Computed values

Q: What does LAK on r2SCAN geometries give for an O atom (neighbours Zn at 1.91 Å (which has 4 O), In at 2.04 Å (4 O), In at 2.09 Å (4 O); 1.81 Å from the defect) at an O vacancy (charge +1; the missing O was bonded to 3 In and 1 Zn; nearest metals In at 1.9 Å, Zn at 2.2 Å, In at 2.5 Å, In at 2.8 Å and In at 2.9 Å) in low-density amorphous InGaZnO4 (5.53 g/cm³) (remark: not checked against measurements; a learned potential made the glass; this form is never the stable one in HSE06)?
A: The ¹⁷O isotropic hfcc is -80.0 MHz, the smallest-magnitude principal value of the ¹⁷O hyperfine tensor is -71.0 MHz, the principal value of A(¹⁷O) with the second-largest magnitude is -71.0 MHz and the principal ¹⁷O HFCC (largest in magnitude) is -98.0 MHz.